Calculated properties

Mn3Sc3S8 (No. 12) by DFT-r2SCAN → m_h* along a 1.2 m0, b-axis hole effective mass 3.9 m0, effective mass of holes along c* 17 m0
CuAlBr2Cl2 (No. 5) by r2SCAN+rVV10 → effective mass of holes at 4° to the a-axis 4.3 m0, effective mass of holes at 4° to the ab-plane normal 20 m0
rhombohedral YOF by DFT-r2SCAN → hole effective mass in the ab plane 1.9 m0
Cs2Pu2HfSe6 (No. 12) by r2SCAN+rVV10 → m_h* along a 0.30 m0, b-axis hole effective mass 0.99 m0, effective mass of holes along c* 41 m0
Tl2CeBr2Cl4 (No. 12) by r2SCAN+rVV10 → b-axis hole effective mass 1.3 m0, hole effective mass at 3° from the normal to the bc plane 2.3 m0, m_h* (3° from c) 8.0 m0
NiFeTa4O12 (Cmmm) by r2SCAN+U → c-axis hole effective mass 6.3 m0
LiB2PO6 (No. 15) by DFT-r2SCAN → effective mass of holes at 8° to the ab-plane normal 1.3 m0, effective mass of holes at 8° to the a-axis 2.4 m0, b-axis hole effective mass 2.9 m0
MnPt2Se6 (No. 12) by r2SCAN+rVV10 → m_h* (8° from c) 0.46 m0, b-axis hole effective mass 1.6 m0, hole effective mass at 8° from the normal to the bc plane 2.3 m0
VMoTe4 (P-6m2) by r2SCAN+rVV10 → hole effective mass in the ab plane 1.8 m0, c-axis hole effective mass 1.3 m0
C6H10Cl2N2 (No. 2) by r2SCAN+rVV10 → m_h* at 11° from [111] 9.2 m0, effective mass of holes at 19° to the ab-plane normal 19 m0, m_h* at 7° from [1−10] 29 m0
CuMg14NiO16 (No. 123) by r2SCAN+U → hole effective mass in the ab plane 29 m0, c-axis hole effective mass 2.1 m0
Gd2MgO2Se2 (No. 137) by DFT-r2SCAN → hole effective mass in the ab plane 0.63 m0
Cs3RhCl6 (C2/m) by r2SCAN+rVV10 → b-axis hole effective mass 8.1 m0, m_h* along a 12 m0, effective mass of holes along c* 38 m0
Rb2NdErTe4 (No. 10) by r2SCAN+rVV10 → b-axis hole effective mass 0.38 m0, m_h* along a 0.38 m0, effective mass of holes along c* 2.4 m0
CaMg2OsH8 (No. 164) by DFT-r2SCAN → hole effective mass in the ab plane 0.97 m0, c-axis hole effective mass 19 m0
C12H11N3O2 (P-1) by r2SCAN+rVV10 → b-axis hole effective mass 7.7 m0, effective mass of holes at 7° to the a-axis 30 m0